Q: What does harmonic transition-state theory on r2SCAN+rVV10//rev-vdW-DF2 give for the elementary step Mo(CO)₂(NO)* + * → Mo(CO)₂* + NO* on Mo(110) (remark: the same calculation in rev-vdW-DF2 missed its lab check on barriers; the barrier may be far too high, as the path may not begin at the reactant's lowest pose; no saddle, as the path falls straight to the products)?
A: The log10 of the rate constant of the forward reaction in s⁻¹ at 200 °C is 7.2, the log10 of the rate constant of the forward reaction in s⁻¹ at 300 °C is 8.1, the log10 of the rate constant of the forward reaction in s⁻¹ at 400 °C is 8.7 and the log10 of the reverse rate constant in s⁻¹ at 300 °C, per site at unit coverages is 8.4.

Q: What does harmonic transition-state theory on optB88-vdW//rev-vdW-DF2 give for cyclo[C(C(CH)(CH₃))CCHC(CH₃)(O)CHCH]_ad → cyclo[C(C(C)(CH₃))CCHC(CH₃)(O)CHCH]_ad + H_ad on the (101̄1) surface of Ru (remark: the same calculation in rev-vdW-DF2 missed its lab check on barriers)?
A: The log10 of the rate constant of the forward reaction in s⁻¹ at 200 °C is 7.6, the log10 of the rate constant of the forward reaction in s⁻¹ at 300 °C is 8.6, the log10 of the rate constant of the forward reaction in s⁻¹ at 400 °C is 9.3 and the log10 of the reverse rate constant in s⁻¹ at 300 °C, per site at unit coverages is 6.5.

Q: What does harmonic transition-state theory on RPBE//rev-vdW-DF2 give for the elementary step CHCHO* + * → HCO* + CH* on Rh(211)?
A: The log10 of the rate constant of the forward reaction in s⁻¹ at 200 °C is 2.3, the log10 of the rate constant of the forward reaction in s⁻¹ at 300 °C is 4.1, the log10 of the rate constant of the forward reaction in s⁻¹ at 400 °C is 5.4 and the log10 of the reverse rate constant in s⁻¹ at 300 °C, per site at unit coverages is 3.5.